Computed values

1. Zr5Ga3 (space group I4/mcm), (101) surface, 4.8 Å film: HSE06 hybrid DFT calculated E_g 0.00 eV [lab value: bulk Zr5Ga3 (D8_8 (Mn5Si3 type), P63/mcm): band gap 0 eV (a metal, no gap)]
2. Sc5SiSe4 (space group I4/m), (100) surface, 8.6 Å film: HSE06 hybrid DFT (remark: doubtful) electron work function 2.98 eV
3. cubic intermetallic VNi2Al (110) surface (space group Fm-3m), 6.1 Å film: r2SCAN meta-GGA electron work function 4.58 eV
4. trigonal Sn2TeS6 (space group P-31m), 2D form, 2 layers: revTPSS E_vac − E_VBM 6.03 eV